{"compound": "Ag2Ti(10-11) surface", "space_group": "#191", "system": "6.7 Å film", "method": "rev-vdW-DF2", "WF [eV]": 4.64}
{"compound": "Au4Si(100) surface", "space_group": "#20", "system": "11.7 Å film", "method": "DFT-r2SCAN", "WF [eV]": 4.87}